formula & space group & system & theory & remark & result \\
\hline
clean NiAl(110) surface & - & intact adsorbed HNEt2, surface coverage 1.08 nm⁻² & r²SCAN on r²SCAN+rVV10 geometries & - & work function with the adsorbate 3.52 eV \\
rutile SnO2 & P42/mnm & Pd on Sn's site & HSE06 & - & highest stable charge 1 e \\
RuO⁻ + O dissociation channel of electron attachment to an isolated RuO2 molecule & - & - & ωB97M-V//ωB97X-D3(BJ) & not checked against measurements & thermochemical threshold energy at 0 K 3.91 eV \\
cubic Cu & #225 & interstitial oxygen atom & PBEsol + defect scattering theory & - & residual resistivity in the dilute limit 6.71 μΩ cm per at.% \\
additional F atom in a-Ta4N5 & - & in one cell, at the highest saddle of the easiest endless path, with nearby atoms Ta 2.01, Ta 2.09, N 2.18, Ta 2.31 Å away, without zero-point energy & RPBE on rescaled r²SCAN geometries & not checked against measurements; an unconverged hop may be higher; for H in metallic glasses such barriers are mostly above the measured ones; a learned potential made the glass & activation energy of permeation (per atom, from F2 gas) -1.18 eV \\
A15 Mo3Ir & - & structure optimized with r2SCAN & r²SCAN + SOC & the lattice has imaginary phonons at 295 K in one or more functionals & ballistic conductance per area (across the (001) plane) 0.609 ×10¹⁵ S/m²; ballistic conductance per area (across the (110) plane) 0.677 ×10¹⁵ S/m²; ballistic conductance per area (across the (111) plane) 0.719 ×10¹⁵ S/m² \\
N2O on Ru(0001) & - & - & detailed balance with unit sticking on r²SCAN+rVV10//rev-vdW-DF2 & the same calculation in rev-vdW-DF2 missed its lab check on binding energies; some starts fell apart, so it may be short-lived & log10 of the desorption rate constant in s⁻¹ (200 °C) 1.0; log10 of the desorption rate constant in s⁻¹ (300 °C) 3.7; log10 of the desorption rate constant in s⁻¹ (400 °C) 5.6 \\
polar Pca2₁ orthorhombic ZrO2 & - & (001) growth plane, +2% biaxial strain & r2SCAN & not checked against measurements & mean static permittivity (at fixed strain) 28.6; static permittivity normal to the film (at fixed strain) 29.8; mean optical permittivity 5.03; static permittivity along the long axis a (at fixed strain) 22.6; static permittivity along b (at fixed strain) 33.3; static permittivity along the polar axis c (at fixed strain) 29.8 \\